Calculated properties

CaRh₂GaGe(100) [P4/nmm], thickness t = 6.2 Å
functional: r²SCAN
calculated energy band gap: 0.0 eV

Ba₂PtCuSb₂ [P6̄m2], neutral Vac_Cu, 24-atom supercell, referenced to the pure elements
functional: HSE06
remark: doubtful: it includes the strain energy of another functional's geometry
defect formation enthalpy ΔHf: 1.0 eV

AgAlSe₂ (silver aluminium selenide) [R3̄m], (112̄0) face, thickness t = 3.7 Å
functional: PBEsol
surface formation energy: 0.2 J/m²

Mg₃RhCu₂(110) [P4/mmm], thickness t = 6.6 Å
functional: rev-vdW-DF2
remark: doubtful
average DOS within approximately ±0.2 eV of the Fermi level: 0.378 states/eV per atom

Nb₁₆CuPt [Cmmm]
functional: SCAN+rVV10
average DOS within approximately ±0.4 eV of the Fermi level: 0.939 states/eV per atom

Pt₂AuSn₄(0001) [R3̄m], thickness t = 9.2 Å
functional: BEEF-vdW
remark: doubtful: it includes the strain energy of another functional's geometry
surface formation energy: 0.7 J/m²

Ba2CaS3 [P-3m1], As substituting for S (next to 3 Ba and 3 Ca), 1 in 12
functional: B3LYP
calculated HOMO-LUMO energy gap ΔEHL: 1.372 eV
total spin moment per cell: 1 μ_B
highest spin magnetic moment among all atomic sites: 0.339 μ_B

LuGaO₃ [R3̄c]
functional: LDA
electron effective mass: 0.38 m_e